Crystal	Symmetry	System	Functional	Weighted mobility of holes [cm²/(V s)]	Momentum scattering time of holes [fs]	Magnitude of the Seebeck coefficient at a hole concentration of 10¹⁸ cm⁻³ in that model [μV K⁻¹]	m*_DOS,h (HSE06 bands) [m₀]
Al5As3Se3	Cm, no. 8	carriers: holes	PBEsol, with HSE06's band energies	43	5	550	2.78